First-principles data

compound & space group & functional & result \\
\hline
AgRuBaP & P4/nmm & r²SCAN & wavelength of the reflectance dip 460 nm; R at the reflectance dip 33 % \\
MnMg$_{30}$CuO$_{32}$ & P4/mmm & r2SCAN+U & avg. Bader charge (Cu) 1.07 e; avg. Bader charge (Mg) 1.74 e; avg. Bader charge (Mn) 1.52 e; avg. Bader charge (O) -1.72 e \\
Ga$_{3}$Ho$_{5}$ & P6$_{3}$/mcm & r²SCAN & ⟨V$_{Bader}$⟩(Ho) 20.8 Å^3; ⟨V$_{Bader}$⟩(Ga) 33.6 Å^3 \\
ZnMn$_{3}$La$_{2}$Ge$_{4}$ & P-4m2 & r²SCAN & cell volume per atom 20 Å³/atom \\
MnSO$_{4}$F & P-1 & r2SCAN+U & modulus of rigidity (G) 30.0 GPa; E-modulus 75.4 GPa; Poisson's ratio σ 0.26; ρ$_{calc}$ 3.29 g cm⁻³; bulk modulus (K) 47.8 GPa; elastic anisotropy (universal index) 2.4 \\
CrPd6Te2 & I4mm & r²SCAN & ħω_p 2.24 eV; Fermi velocity v$_{F}$ (rms) 2.13 ×10⁵ m/s; ρλ 22.8 ×10⁻¹⁶ Ω m²; minimum plasma frequency 1.65 eV; maximum plasma energy ħω_p 2.48 eV; ρ$_{0λ}$ along the best axis 18.7 ×10⁻¹⁶ Ω m² \\
Na3LiU2S6 & C2/m & r²SCAN & U 6d electron count per atom (filled states) 2.4; U 5f electron count per atom (filled states) 2.9; band center ε_5f − E$_{F}$ of occupied U states -1.24 eV; S 3p electron count per atom (filled states) 4.7; band center ε_3p − E$_{F}$ of occupied S states -3.20 eV \\
Al$_{2}$Se$_{4}$O$_{11}$ & Pc & r²SCAN & effective mass of electrons along the crystallographic b axis 3.3 m_0; electron effective mass along an axis tilted 16 degrees from [10−1] 24 m_0; electron effective mass along [101] 31 m_0 \\